First-principles data

| compound | symmetry | system | functional | remark | specific surface energy [J/m²] |
|---|---|---|---|---|---|
| WGeSi | I4mm | (110) surface plane, 11.6 Å thin film | SevenNet-l3i5 (machine-learned potential) | - | 1.6 |
| MoCu<sub>2</sub>Al | P4/mmm | (110) surface plane, 3.9 Å thin film | LDA | doubtful: it includes the strain energy of another functional's geometry | 1.9 |